rev-vdW-DF2 predicts that Rh(111) with adsorbed RhI has a shortest bond from adsorbate Rh to surface Rh of 2.46 Å, a shortest bond from adsorbate I to surface Rh of 2.67 Å and a Rh-I bond length within the adsorbate of 2.68 Å.